Computed values

compound & symmetry & method & mean local plus induced spin moment per Eu atom [μB] \\
\hline
tetragonal Cs$_{2}$EuCl$_{4}$ & #139 & r²SCAN+U & 6.96 \\